DFT results

Task: estimate the HSE12 result for beta-TiCu₃ (remark: without LO-TO splitting).
Answer: ω_max(Γ) 267 cm⁻¹

Q: What does hybrid DFT (HSE06) give for Y3Cu2Al in P4/mmm?
A: The average DOS within approximately ±0.2 eV of the Fermi level is 0.508 states/eV per atom.

Task: estimate the hybrid DFT (HSE06) result for VPt3 in Pm-3m (-3% uniaxial strain along [001]).
Answer: theoretical energy band gap 0.00 eV

Task: estimate the r2SCAN+D3(BJ) result for Ge₃SeS₅ in R3.
Answer: theoretical min. direct gap 0.978 eV